a mean-field microkinetic model on RPBE//rev-vdW-DF2 (worse than guessing on published processes) run on MoSi2 deposited by thermal ALD (MoOCl4 pulse, then SiH4 pulse) on Mo/Si-terminated tetragonal MoSi2(110), doses: 10 Pa for 2 s then 100 Pa for 10 s, with 5 s purges (remark: this model missed its lab check; some by-products' volatility is assumed; etching; that may be false, as this functional puts deposition too far uphill; the amount may depend on the film's assumed reach; etching may be this functional's error) finished: net Mo growth per cycle at 300 °C = -0.22 atoms/nm², net Si growth per cycle at 300 °C = -0.43 atoms/nm², net Mo growth per cycle at 400 °C = -1.9 atoms/nm², net Si growth per cycle at 400 °C = -3.9 atoms/nm²
a mean-field microkinetic model on rev-vdW-DF2 (worse than guessing on published processes) run on thermal ALD of Mo on Mo(321) using MoO2(acac)2 followed by B2H6, doses: 10 Pa for 2 s then 100 Pa for 10 s, with 5 s purges, acac: acetylacetonate (remark: this model missed its lab check; every site acts as a step edge in the model; the precursor already loosens a ligand as it lands; the model has no sink for the precursor's carbon, so any that stays limits growth; saturation is unsure, as dense layers rebuild the surface; no growth of Mo, with solid B favoured; that may be false, as this functional puts deposition too far uphill) finished: net Mo growth per cycle at 200 °C = 0.00 atoms/nm², net Mo growth per cycle at 300 °C = 0.00 atoms/nm², net Mo growth per cycle at 400 °C = 0.00 atoms/nm²